Formula & Case & Method & Remark & Energy with respect to surface-adsorbed F [eV] \\
\hline
F at a subsurface interstitial site of the N-terminated ε-phase TaN(10-11) surface & 8 F adatoms per cell (9.5 nm⁻²), the most weakly bound one moved to its preferred subsurface site no deeper than 2.15 Å while the rest remain adsorbed & RPBE on rescaled rev-vdW-DF2 geometries & the same calculation in rev-vdW-DF2 missed its lab check on pure metals; metastable, as a structure with another adatom moved lies lower & 2.85 \\